{"compound": "baddeleyite-type HfO2", "system": "hydrogen in an interstitial position next to hydrogen in an interstitial position, net spin 0 μB at charge +2 and 1 μB at charge +1", "method": "DD-r²SCAN", "remark": "one charge is never the lowest (negative U); the pair isn't bound at some charges", "double donor level (+1/+2) above Ev [eV]": 5.84, "double donor level (+1/+2) below Ec [eV]": 0.74}
{"compound": "4H-SiC", "system": "iron in an interstitial position, net spin 2 μB at charge 0 and 1 μB at charge -1", "method": "HSE06", "acceptor level (−1/0) above Ev [eV]": 2.63, "acceptor level (−1/0) below Ec [eV]": 0.51}
{"compound": "α-Al2O3", "space_group": "R-3c", "system": "phosphorus substituting for oxygen, net spin 0 μB at charge +5 and 1 μB at charge +4", "method": "DD-r²SCAN", "remark": "it has rearranged away from the named sites; an unsure charge correction", "transition level (+4/+5) above Ev [eV]": 3.11, "transition level (+4/+5) below Ec [eV]": 7.04}
{"compound": "MgO", "system": "niobium substituting for magnesium, in its lowest form at each charge", "method": "r2SCAN", "remark": "not checked against measurements", "double donor level (+1/+2) above Ev [eV]": 2.89, "pressure coefficient of the energy separation from the VBM up to the (+2/+1) level [meV/GPa]": -9, "pressure coefficient of EC − ε(+2/+1) [meV/GPa]": 71}